Computed values

Crystal, System, Theory, Remark, Result
H-terminated Si(001)-(2×1) with one subsurface Ge atom directly below the reaction site, "reaction H* + H* → H2(g) (recombinative desorption) at the two atoms of one dimer (Si-H and Si-H), slab model with a 2.36 nm² lateral cell", RPBE//r2SCAN+rVV10, not checked against measurements, ΔE_rxn (separated products) 1.83 eV; surface reaction energy excluding product desorption 1.84 eV; desorption energy E_des (gaseous product) -0.02 eV
elementary step Al(CH₃)₂F* → Al(CH₃)F* + CH₃* on NiAl(110) with mixed Al/Ni termination, -, r2SCAN+rVV10//rev-vdW-DF2, this method puts whole depositions too far uphill, reaction energy with each species adsorbed separately -0.14 eV
surface reaction Ta(NH₃)F₂(a) → Ta(NH₃)F(a) + F(a) on the N termination of ε-TaN(101̄1), -, r2SCAN+rVV10//rev-vdW-DF2, this method puts whole depositions too far uphill, reaction energy with each species adsorbed separately -0.13 eV
elementary step cyclo[CH₂CH₂CH₂CH₂CH]_ads → cyclo[CH₂CH₂CH₂CHCH]_ads + H_ads at the Al-terminated Al₃Ti(110) surface, -, rev-vdW-DF2, not checked against measurements, reaction energy with each species adsorbed separately 0.37 eV
reaction Rh(CH2CHCH2)* + H* → Rh* + CH3CHCH2* on Si-terminated MnP-type RhSi(011) (axes b < a < c), -, optB88-vdW//rev-vdW-DF2, this method puts whole depositions too far uphill, reaction energy with each species adsorbed separately 0.68 eV
elementary step CHNH* → CH* + NH* on CoSi(100) with mixed Co/Si termination, -, r2SCAN+rVV10//rev-vdW-DF2, not checked against measurements; the slab's lower magnetic state isn't used, reaction energy with each species adsorbed separately -0.16 eV
the reaction Al(C2H5)2(dmap)* → Al(C2H5)2* + dmap* on Al-terminated θ-CuAl2(001), dmap: 1-dimethylamino-2-propoxide, RPBE//rev-vdW-DF2, this method puts whole depositions too far uphill, reaction energy with each species adsorbed separately 0.16 eV
"Si(100)-(2×1), with one Br on each dimer atom", "etch step (*Si)2(*SiBr)SiBr + H(g) → Si-H-Si, with the radical bridging the two atoms whose bond has parted (H• breaking the Si-Si dimer bond), 1.18 nm² cell", RPBE//r2SCAN+rVV10, not checked against measurements; its electronic state is in doubt, energy of the product relative to the separated reactants -0.71 eV
β-Si₃N₄(0001) surface with 6.0 NH₂ and 6.0 NH groups per nm², "etch step (*N)2(*NH)SiF + COF2(g) → (*N)2SiF2 + *NH(COF) (COF2 breaking the Si-N back bond (to *NH)), periodic surface cell, 1.50 nm² in area", r2SCAN+rVV10, not checked against measurements; other bonds change too, "energy of reaction at the most stable site found, referenced to the separated reactants 0.60 eV"
"BPSG (Si₂₈B₆P₄O₇₅ model, Si:B:P = 14:3:2)", "reaction P=O + H2O → P(OH)-OH of one molecule with one P=O bond, at one 1.46 Å bond picked for a low product, with the attacked P bonded to 4 O, and the double bond's O to 1 P", r2SCAN+rVV10, this method missed its lab check on reaction energies; the glass is a bond-switching model; other bonds change too, reaction energy relative to the gas-phase molecule and the pristine glass (negative = exothermic) -0.84 eV
CNC(CH₃)NC* → CNC(CH₂)NC* + H* on Co(0001), -, optB88-vdW//rev-vdW-DF2, not checked against measurements, reaction energy with each species adsorbed separately 0.64 eV
surface reaction SiH₂I₂(ads) → SiHI₂(ads) + H(ads) on C49-TiSi₂(021) with Si termination (lattice parameters a < c < b), -, RPBE//rev-vdW-DF2, not checked against measurements; the surface itself rearranges, reaction energy with each species adsorbed separately -0.43 eV
splitting of Al(CH₃)₂* into co-products Al(CH₃)* and CH₃* on the (111) face of copper, -, rev-vdW-DF2, this method puts whole depositions too far uphill, reaction energy with each species adsorbed separately 0.26 eV
biaxially strained (+3.0%) clean Si(001)-(2×1), "reaction P (second layer) + Si (top layer) → P (top layer) + Si (second layer) (direct exchange between the top two layers; the two bonded atoms swap places directly, with no adatom or vacancy to help), slab model with a 2.51 nm² lateral cell", HSE06-D3(BJ)//r2SCAN+rVV10, not checked against measurements; a bare dimer is flat rather than buckled in some state; its electronic state is in doubt; on this stretched face a flat dimer may be lower, energy change of the reaction -0.66 eV
the reaction CH3CN* → CH2CN* + H* on Ni(111), -, RPBE//rev-vdW-DF2, not checked against measurements, reaction energy with each species adsorbed separately 0.54 eV
bare W(110) slab, "reaction SiH3(nBu) → SiH2(nBu)* + H* (SiH3(nBu) = butylsilane), 1.13 nm² of surface per supercell", RPBE//r2SCAN+rVV10, not checked against measurements, "ΔE_rxn (separated reactants → adsorbed products, surface annealed) -2.30 eV"
direct dissociation of CN* to adsorbed C and adsorbed N over Ir(211), -, rev-vdW-DF2, not checked against measurements, reaction energy with each species adsorbed separately -0.10 eV
decomposition of adsorbed SiCl₂ to adsorbed SiCl and adsorbed Cl on the silicon-terminated (101̄1) face of hexagonal MoSi₂, -, rev-vdW-DF2, not checked against measurements, reaction energy with each species adsorbed separately -0.46 eV
α-AlF3(01-12) at its sixfold site, "ligand transfer F* + BCl3 → Cl* + BFCl2, which hands Cl to a top Al atom (originally bonded to 6 F; already with 2 Cl in place of as many F), 1.92 nm² cell", RPBE//r2SCAN+rVV10, not checked against measurements; the product has a lower form, energy of the separated products relative to the separated reactants 1.41 eV; desorption energy of the product molecule -0.62 eV
"amorphous Si₂N₂O (1.7 NH₂/nm², 3.4 OH/nm², 3.4 NH/nm²)", "reaction O-H* + PH3 → O-PH2* + H2, 1.18 nm² of surface per supercell", HSE06-D3(BJ)//r2SCAN+rVV10, not checked against measurements; its edge-sharing tetrahedra may be unusually reactive; one patch of a glass that a learned potential made; the slab has a lower form, "reaction energy to the fully separated products, referenced to the separated reactants 0.15 eV"
"CNH₂_ad → CNH_ad + H_ad on PtSi (011) (Si-terminated, axes b < a < c)", -, r2SCAN+rVV10//rev-vdW-DF2, not checked against measurements; the surface itself rearranges, reaction energy with each species adsorbed separately -0.01 eV
NH₂* → NH* + H* on Mo(110), -, r2SCAN+rVV10//rev-vdW-DF2, not checked against measurements, reaction energy with each species adsorbed separately -1.03 eV
F-terminated bixbyite In₂O₃(111) (10.1 F nm⁻²), "etch step *InF4 + *O + HF(g) + HF(g) → *InF4-F + *O-H + HF(g) (HF splitting its H-F bond over InF4 and O, with a second HF as the proton's relay), periodic surface cell, 1.78 nm² in area", rev-vdW-DF2//r2SCAN+rVV10, "not checked against measurements; the surface has many forms, and lower ones may exist", "energy of the separated products relative to the separated reactants -0.71 eV; ΔE_rxn (separated reactants → adsorbed products, before desorption) -1.47 eV; desorption energy of the product molecule 0.77 eV"
clean Si(001)-(2×1) with a subsurface Ga atom under the reaction site, "reaction PH3(g) → PH2* + H* (dissociative adsorption) at the two atoms of one dimer (bare Si and bare Si), slab model with a 2.36 nm² lateral cell", r2SCAN+rVV10, not checked against measurements, E(product) − E(separated reactants) -2.31 eV
reaction TiH(N(CH3)2)2Cl* + H* → Ti(N(CH3)2)2Cl* + H2* on Al-terminated γ-TiAl(110), -, r2SCAN+rVV10//rev-vdW-DF2, this method puts whole depositions too far uphill; the slab's lower magnetic state isn't used, reaction energy with each species adsorbed separately 1.11 eV
reaction cyclo[CH(SiH2)CHCHCHCH]* → cyclo[CH(SiH)CHCHCHCH]* + H* on Si-terminated ZrSi2(021) (axes c < a < b), -, r2SCAN+rVV10//rev-vdW-DF2, not checked against measurements, reaction energy with each species adsorbed separately -0.35 eV
*RuO₃(OH) → *RuO₃ + *OH on the Al-terminated (100) facet of RuAl, -, rev-vdW-DF2, this method puts whole depositions too far uphill, reaction energy with each species adsorbed separately 0.02 eV
bare TiN(100) slab, "reaction RuCp2 → C10H9Ru* + H* (by C-H scission, on the surface's metal atoms; RuCp2 = bis(cyclopentadienyl)ruthenium) at a full inhibitor layer of trimethoxy(propyl)silane (bound by Si(nPr)(OMe)3 → SiC5H13O2* + CH3O*; 1.7 per nm²), 1.78 nm² of surface per supercell", optB88-vdW//r2SCAN+rVV10, not checked against measurements, energy change of reaction from isolated reactants to adsorbed products 1.67 eV
CCNH₂* → CCNH* + H* on Ni/Si-terminated NiSi(111), -, optB88-vdW//rev-vdW-DF2, not checked against measurements, reaction energy with each species adsorbed separately -0.48 eV
compacted amorphous SiO₂, "reaction Si-O + H2O → Si-OH + H-O of one molecule with one Si-O bond, at a typical Si–O–Si linkage of 137°, breaking bond 1.62 Å, target Si bonded to 4 O, leaving O to 2 Si", r2SCAN+rVV10, this method missed its lab check on reaction energies; the glass is a bond-switching model; other bonds change too; the attacked bond doesn't fully break, reaction energy relative to the gas-phase molecule and the pristine glass (negative = exothermic) 0.89 eV
"native oxide of tungsten, modeled as amorphous WO₃ with 4.1 OH per nm²", "reaction OH* + EtOH → OEt* + H2O (EtOH = ethanol), 1.46 nm² of surface per supercell", HSE06-D3(BJ)//r2SCAN+rVV10, not checked against measurements; one patch of a glass that a learned potential made; the gaseous product is hardly bound there, energy change of reaction from isolated reactants to adsorbed products 0.18 eV
NH₃* + O* → NH₂* + OH* on Rh(111) predosed to 9.9 O per nm², slab area 1.01 × 10⁻¹⁴ cm² per cell, optB88-vdW//rev-vdW-DF2, "not checked against measurements; the layer rearranges into a higher form than its reference, and a lower one may exist; the search may have missed a lower arrangement of the layer", reaction energy with each species adsorbed separately 0.67 eV